Simulation summary

bare (0001) face of cobalt, reaction C5H14NSi* → CH3* + C4H11NSi* at a full inhibitor layer of (dimethylamino)trimethylsilane (bound by SiMe3(NMe2) → SiC5H14N* + ½ H2; 2.0 per nm²), 1.47 nm² cell by RPBE//r2SCAN+rVV10 (remark: r2SCAN+rVV10 missed its lab check on layers' densities and losses; the products may lie far above their lowest places) => reaction energy with products adsorbed 0.72 eV
OH-terminated amorphous HfO2 (6.7 OH nm⁻²), reaction C4H11O3Si* + H2O → Si(nBu)(OH)3 + OH* at a full inhibitor layer of butyltrihydroxysilane (bound by Si(nBu)(OH)3 + OH* → SiC4H11O3* + H2O; 4.2 per nm²), 1.19 nm² cell by r2SCAN+rVV10 (remark: this method missed its lab check on layers' densities and losses; one patch of a glass that a learned potential made; the reference surface relaxed to a lower form) => reaction energy from the separated reactants to the adsorbed products -0.10 eV, net reaction energy with reactants and products at infinite separation 1.32 eV, product desorption energy 1.42 eV
bare Cu(111), reaction HfCp(NMe2)3 → C11H22HfN3* + H* (by C-H scission; HfCp(NMe2)3 = (cyclopentadienyl)tris(dimethylamido)hafnium) at a full inhibitor layer of thiophene (bound by thiophene → C4H3S* + ½ H2; 4.7 per nm²), less one molecule per cell,, 1.48 nm² cell by r2SCAN+rVV10 (remark: not checked against measurements; a product has no bond to the surface, and might desorb) => reaction energy from the separated reactants to the adsorbed products -0.01 eV
wurtzite CoO(0001) with 5.7 bridging OH per nm² (a model of native cobalt oxide), reaction O-[C6H11]* + HfCl4 → O-HfCl3* + [C6H11]Cl* at a full inhibitor layer of 3-hexyne (bound by hexyne + H* → C6H11*; 2.8 per nm²), less one molecule per cell,, 1.40 nm² cell by r2SCAN+rVV10 (remark: not checked against measurements; other bonds change too) => reaction energy from the separated reactants to the adsorbed products -1.52 eV
bare (0001) face of ruthenium, reaction Ru(tmm)(CO)3 → Ru(tmm)(CO)2* + CO* (Ru(tmm)(CO)3 = tricarbonyl(trimethylenemethane)ruthenium) at a full inhibitor layer of benzenethiol (bound by PhSH → C6H5S* + ½ H2; 1.9 per nm²), 1.57 nm² cell by optB88-vdW//r2SCAN+rVV10 (remark: not checked against measurements; the inhibitors move aside, over an unknown barrier) => reaction energy from the separated reactants to the adsorbed products -0.42 eV
OH-terminated amorphous SiO2 (4.1 OH nm⁻²), reaction C4H7O2* + H2O → nPrCOOH + OH* at a full inhibitor layer of butanoic acid (bound by nPrCOOH + OH* → C4H7O2* + H2O; 3.4 per nm²), 1.45 nm² cell by r2SCAN+rVV10 (remark: this method missed its lab check on layers' densities and losses; one patch of a glass that a learned potential made; the slab has a lower form) => reaction energy from the separated reactants to the adsorbed products -0.82 eV, net reaction energy with reactants and products at infinite separation 0.35 eV, ΔEr for non-interacting reactants going to non-interacting products, with the surface annealed 0.15 eV, product desorption energy 1.18 eV
Si(100)-(2×1) with H-Si-Si-H surface dimers (one H per dimer atom), reaction Ru(acac)2(CO)2 → RuC12H14O6* (in which the surface's Si-Si bond parts; Ru(acac)2(CO)2 = bis(acetylacetonato)dicarbonylruthenium), 2.36 nm² cell by optB88-vdW//r2SCAN+rVV10 (remark: not checked against measurements) => reaction energy from the separated reactants to the adsorbed products -0.45 eV
amorphous Al2O3 with 7.2 OH per nm², reaction O-H* + AsH3 → O-AsH2* + H2 (with that O pulled off the surface in the product's settled form, so that the unit has no bond to the surface), 1.11 nm² cell by ωB97M-V//r2SCAN+rVV10 (remark: not checked against measurements; a product has no bond to the surface, and might desorb; includes a surface proton's move; one patch of a glass that a learned potential made; the slab has a lower form) => reaction energy from the separated reactants to the adsorbed products 0.38 eV, net reaction energy with reactants and products at infinite separation 0.50 eV, ΔEr for non-interacting reactants going to non-interacting products, with the surface annealed 0.24 eV, product desorption energy 0.13 eV